Calculated properties

- a-Al2O3 slab with 7.2 surface OH per nm², reaction O-H* + MoF6 → O-MoF5* + HF at a full inhibitor layer of acetic acid (bound by AcOH + OH* → C2H3O2* + H2O; 5.4 per nm²), lateral cell area: 1.11 nm²: r²SCAN+rVV10 (remark: not checked against measurements; from a constrained structure, not a true saddle; one patch of a glass that a learned potential made; the constraint may raise the top; the inhibitors move aside, over an unknown barrier; the reference layer relaxed to a lower form; the slab has a lower form; the true top may be higher) transition-state destabilization by the inhibitor (positive if raised), inhibited minus uninhibited surface at their respective best sites 2.93 eV